First-principles data

At the r²SCAN+rVV10 level, La5YSe6 (space group C2/m) shows a dNN(Y–Se) of 2.91 Å and a dNN(La–Se) of 3.02 Å.
At the r2SCAN level, In2WO6 (space group P2/c) shows a dNN(W–O) of 1.80 Å and a dNN(In–O) of 2.09 Å.